DFT results

We ran r2SCAN ΔSCF on r2SCAN+rVV10 geometries on a surface O atom (bonded to Si, and to Zr of the adsorbate; 0.2 Å below the adsorbate-free surface's top heavy atom; one of 3 alike) beside the adsorbed product of the step O-H* + (O)2Zr(NMe2)2* → (O)3Zr(NMe2)* + HNMe2 (earlier: Zr(NMe2)4 binds at O-H and loses NMe2 as HNMe2, then the grafted group loses NMe2 as HNMe2 to another O-H) on amorphous SiO2 with 4.1 OH per nm² (coverage 0.69 per nm²) (remark: its lab check passed, but had no case like this; one small patch, and a learned potential made the glass; the surface is metastable, as it has a lower form; the product may have lower forms) and found that its E_B(O 1s) (adsorbate-free surface E_vac = 0, calibrated to one experimental line) is 536.87 eV, its E_B(O 1s) − E_B(substrate O 1s) is -1.33 eV, its initial-state contribution to the substrate-referenced oxygen 1s binding-energy shift is -0.79 eV and its O 1s XPS shift due to final-state effects, measured from the substrate's own peak is -0.54 eV. When a pair made of a W atom occupying a Hf lattice site and a Zr atom occupying a Hf lattice site in baddeleyite-type HfO2 (charge 0, spin 1, about C1 symmetry, nucleus: Hf with 7 O at 2.04 to 2.25 Å, 3.41 Å from the atom with the most spin) is calculated with PBEsol on HSE06 geometries, the site spin magnetisation (Voronoi-cell integration) is 0.010 electrons. When a Nb atom occupying a Zr lattice site in baddeleyite (ZrO2) (charge -1, spin 1, about C1 symmetry, nucleus: Zr with 7 O at 2.07 to 2.26 Å, 3.43 Å from the atom with the most spin) is calculated with HSE06 hybrid DFT (remark: not checked against measurements), the quadrupole interaction constant eQV_zz/h for zirconium-91 is -20.3 MHz and the η is 0.40. We ran r2SCAN+rVV10 on a bilayer of MoSSe (S-Mo-Se from the bottom) on MoSSe (Se-Mo-S from the bottom) sliding from AbA BcB to AbA CaC stacking (at -4% biaxial strain, sites lettered from the bottom, anions in capitals) (remark: this method missed its lab check) and found that its shear domain-wall width w from the Frenkel-Kontorova (FK) model is 4.63 nm. We ran r2SCAN meta-GGA on a pair made of a P atom occupying a N lattice site and interstitial Li in wurtzite GaN (charge +1, atom: Ga with 3 N at 1.88 to 1.99 Å, 1 P at 2.22 Å and 1 Li at 2.34 Å, 2.2 Å from the defect) and found that its net Bader charge on Ga in the ground state is 1.40 e and its change in Ga Bader charge relative to the perfect crystal is -0.21 e. We ran r2SCAN meta-GGA on an O atom (bonded to 3 Ga; 2.75 Å from the defect) (the lower in shift of 2 such) at interstitial H (charge -1; as H on metal; nearest metals Ga at 1.7 Å, Zn at 1.8 Å, Ga at 2.8 Å, Ga at 3.0 Å and Ga at 3.1 Å) in In-Ga-Zn oxide (amorphous, 1:4:1 metal atomic ratio) (remark: not checked against measurements; a learned potential made the glass; usually not the lowest form at this charge; without the cell's charged background, about 0.2 eV higher per unit of positive charge; with the core hole its sign may differ) and found that its O 1s BE shift (initial state only) vs. mean O BE of the defect-free film is -0.50 eV and its initial-state O 1s core-level binding energy shift relative to the same atom in the defect-free structure is -0.14 eV. We ran r2SCAN on r2SCAN+rVV10 geometries on a surface Mo atom (bonded to 10 Mo, and to 2 C and Co of the adsorbate; 0.2 Å above the adsorbate-free surface's top heavy atom; one of 3 alike) beside intact adsorbed CoCp2 on adsorbate-free Mo (110) facet (surface coverage 0.89 nm⁻²) (remark: partly dissociated, with a bond stretched by over 18%) and found that its Mo Bader charge (ground state) is 0.36 e, its Q_Bader of Mo (final state, incl. core-hole charge) is -0.10 e and its spread of initial-state Mo 3d5/2 binding-energy shifts over like sites (maximum minus minimum) is 0.08 eV. When a Co atom occupying a Ru lattice site in RuSi [Pm-3m] is calculated with r2SCAN meta-GGA (remark: a structure wasn't relaxed in its final electronic state), the QTAIM atomic charge q(Co) is -0.19 e, the local magnetic moment on Co is 1.16 μ_B, the defect relaxation volume is -2.6 Å³, the shortest Co-Si interatomic distance is 2.48 Å and the shortest Co-Ru interatomic distance is 2.90 Å. When a Bi atom occupying a Si lattice site in zircon-type HfSiO4 is calculated with HSE06 hybrid DFT (remark: spin-orbit coupling matters here, and is left out; an unsure finite-size correction; a charge may not be stable; the carriers may be the host's own; the host's gap may be too narrow; this method missed its lab check), the charge-state transition level (5-/4-) referenced to the VBM is 6.67 eV and the charge-state transition level (5-/4-) under the CBM is 0.58 eV. We ran r2SCAN molecular dynamics on the recoil ejection of Cl from the surface of initially bare α-Al2O3(0001), then modified (O replaced by 2 Cl: 2.9 per nm²) (kick along the outward normal to the Cl atom, which has 2 Cl-Al bonds to the surface and lies 0.24 Å below the highest atom, 1.37 nm² cell at 0 K, one trajectory after a recoil of 7.816 eV) (remark: the fragment may still share charge with the slab where its flight was stopped) and found that its upward displacement of the Cl atom at 82.37 fs is 3.55 Å. We ran RPBE//r2SCAN+rVV10 on the etch step Br2(g) → Br (held as an anion, near the surface but with no covalent bond to it) + Br (on a further Si and a further Si), with the surface's Si-Si parted (the first reaction of Br2 near the Si-Si back bond of (*Si)2(*SiH)SiBr) on (2×1) Si(100) with one hydrogen atom chemisorbed on each atom of the surface dimers (1.18 nm² surface cell) (remark: r2SCAN+rVV10 missed its lab check on barriers; another bond may react more easily) and found that its activation energy E_a with respect to the adsorbed reactant state is 0.52 eV, its E_TS (relative to separated reactants) is 0.63 eV, its energy barrier for the reverse reaction is -0.09 eV and its overall energy barrier (largest rise from any state to a later one) is 0.71 eV. We ran r2SCAN meta-GGA on CdTe:Br (F-43m, N_Br = 4.5×10²⁰ cm⁻³, 3.12% of Te sites) (periodic dopant array, charge state q = 0, cell fixed to the undoped r2SCAN+rVV10 lattice, no SOC) (remark: not checked against measurements; the Fermi level is uncertain; the sampled k-points may miss some valleys) and found that its E_F − E_CBM is 0.970 eV. When Pbcn-phase HfO2 with La substituting 6.25% of the cations, compensated by O vacancies at 1.56% of O sites (in-plane lattice fixed to the polar phase's (111) plane at +3% biaxial strain, most stable orientation of this phase, one Hf30La2O63 special quasirandom structure) is calculated with GGA-PBEsol (remark: not checked against measurements), the energy relative to the polar orthorhombic Pca2_1 film is 33.8 meV per formula unit. When the reaction HCOOH* → HCO* + OH* on Ru(0001) precovered with 1.9 chd per nm² (1.59 nm² cell, chd: 1,3-cyclohexadiene) is calculated with RPBE//rev-vdW-DF2, the activation energy (E_a) relative to the adsorbed reactant state is 0.52 eV. We ran RPBE//rev-vdW-DF2 on Ir(C2H4)2Cp adsorbed on Ir(111) precovered with 5.6 NH per nm² (surface cell area 1.61 nm²) (remark: the same calculation in rev-vdW-DF2 missed its lab check on clean surfaces; the search may have missed a lower arrangement of the layer) and found that its formation energy (against Ir(C2H4)2Cp(g)) is 0.14 eV.